HfO2 (monoclinic, (001) orientation) on SiO2 (amorphous), interstitial H (charge +1; 0.6 Å into the amorphous SiO2 from the interface; nearest its centre are H at 0.0 Å, O at 1.0 Å and O at 1.4 Å) in a stack
functional: PBEsol on HSE06 geometries
remark: atoms' shifts narrowly missed their lab check; one small model of the interface
initial-state O 1s binding-energy shift caused by the defect (one atom 1.0 Å from the defect's centre): 2.06 eV
initial-state O 1s binding-energy shift caused by the defect (one atom 1.4 Å from the defect's centre): 0.84 eV
initial-state Si 2p binding-energy shift caused by the defect (one atom 2.1 Å from the defect's centre): 1.05 eV
initial-state Si 2p binding-energy shift caused by the defect (one atom 2.3 Å from the defect's centre): 0.48 eV
initial-state Hf 4f binding-energy shift caused by the defect (one atom 2.4 Å from the defect's centre): 0.76 eV
initial-state O 1s binding-energy shift caused by the defect (one atom 2.4 Å from the defect's centre): 0.75 eV